Calculated properties

magnesium-doped wurtzite ZnO (16.7% of cation sites), (0001) film at 0% biaxial strain, one quasi-random Zn40Mg8O48 cell
functional: DFT (PBEsol)
remark: not checked against measurements
a-axis lattice parameter: 3.236 angstrom
unit-cell parameter c: 5.198 angstrom

cubic rocksalt (B1) ZnO with 4.17% magnesium substitution on the cation sublattice, stress-free, one quasi-random Zn46Mg2O48 cell
functional: DFT (PBEsol)
remark: not checked against measurements
a-axis lattice parameter: 4.262 angstrom

perovskite-type SrTiO3, (110) film at +0.5% biaxial strain, space group P1, pseudocubic axes a ≤ b
functional: r2SCAN+rVV10
remark: not checked against measurements; its symmetry isn't settled
cell length a: 3.899 angstrom
cell length b: 3.903 angstrom
c-axis length: 3.917 angstrom
cell volume per formula unit: 59.60 Å3
average cation–anion–cation bond angle between linked octahedra: 172.8 deg
maximum lattice angle deviation from 90°: 0.5 deg

Mg/Zr co-substituted wurtzite GaN with cation-site fractions of 16.7% Mg and 16.7% Zr, stress-free, one quasi-random Ga32Mg8Zr8N48 cell
functional: r2SCAN meta-GGA
remark: not checked against measurements
a-axis lattice parameter: 3.293 angstrom
unit-cell parameter c: 5.225 angstrom

wurtzite AlN with Mg on 16.7% of the cation sites and Ta on 8.33% of the cation sites, stress-free, one quasi-random Al36Mg8Ta4N48 cell
functional: DFT (PBEsol)
remark: not checked against measurements
a-axis lattice parameter: 3.189 angstrom
unit-cell parameter c: 5.030 angstrom

polar orthorhombic (Pca21) Hf0.5Zr0.5O2 with Ti on 6.25% of the cation sites, (001) film at -2% biaxial strain, one quasi-random Hf15Zr15Ti2O64 cell
functional: r2SCAN+rVV10
remark: not checked against measurements
a-axis lattice parameter: 5.138 angstrom
b-axis length: 4.918 angstrom
unit-cell parameter c: 5.114 angstrom

polar orthorhombic (Pca21) ZrO2 with Ce on 9.38% of the cation sites, stress-free, one quasi-random Zr29Ce3O64 cell
functional: HSE06 hybrid DFT
remark: not checked against measurements
a-axis lattice parameter: 5.296 angstrom
b-axis length: 5.094 angstrom
unit-cell parameter c: 5.123 angstrom

Rh5Y (space group P6/mmm, hexagonal)
functional: r2SCAN meta-GGA
a-axis length: 5.183 angstrom
c-axis length: 4.291 angstrom
measured: a = 5.141, c = 4.294 Å